Compound & Case & Theory & Remark & Result \\
\hline
OH-terminated bixbyite In$_2$O$_3$(111) with a bridging OH density of 3.4 nm⁻² & Si atom (in C4H13N2Si; bonded to H and 2 N, and to O of the surface) of the adsorbed product of the step O-H* + SiH(NMe2)3 → O-SiH(NMe2)2* + HNMe2, coverage 0.56 per nm² & r2SCAN+rVV10 & the product may have lower forms & d(Si–H) 1.49 Å; min. Si-N bond distance 1.70 Å; distance from Si to its farthest bonded N neighbor 1.81 Å; Si(adsorbate)-O(surface) bond distance 1.60 Å; z coordinate relative to the highest non-hydrogen atom of the slab without adsorbate 1.3 Å \\
H/Si$_{0.5}$Ge$_{0.5}$(100)-(2×1) with two H per dimer, one on each atom & surface Si atom (bonded to H, 2 Si and Ge, and to B of the adsorbate; 0.2 Å below the adsorbate-free surface's top heavy atom) beside intact adsorbed BH3, coverage 0.82 per nm² & r2SCAN+rVV10 & one random arrangement of the alloy & d(Si–H) 1.64 Å; length of the shortest silicon–silicon bond 2.34 Å; d$_{max}$(Si–Si) 2.35 Å; d(Si–Ge) 2.49 Å; Si–B(ads) bond length 2.23 Å \\